First-principles data

antifluorite disodium selenide (biaxially strained by -0.5% in the (111) plane) was studied in GW (G₀W₀@PBE), where its computed band gap equals 3.57 eV.